Simulation summary

Task: estimate the hybrid DFT (HSE06) result for a V_O carrying 2 extra H atoms near the amorphous Al2O3/orthorhombic Hf0.5Zr0.5O2(100) interface (0.0 Å from interface 1 on the amorphous Al2O3 side) (remark: one site in one model; shallow levels aren't counted; the passivant doesn't stay bonded at the defect; a nearby site is lower; a lower state of another sort isn't counted; its depth differs with its charge).
Answer: preferred charge state with EF at the top of the valence band of orthorhombic Hf0.5Zr0.5O2 4 e and equilibrium defect charge state for EF at the orthorhombic Hf0.5Zr0.5O2 CBM -2 e